[hybrid DFT (HSE06)] O vacancy with 2 La in place of 2 Hf beside it near the interface of monoclinic HfO2(001) on amorphous SiO2, located in the monoclinic-phase HfO2, 0.7 Å off interface #1 (remark: one site in one model; a metastable level; this method missed its lab check): E(+2/+1) − Ev, m-HfO2 = 0.81 eV, E(+1/0) − Ev, m-HfO2 = 0.25 eV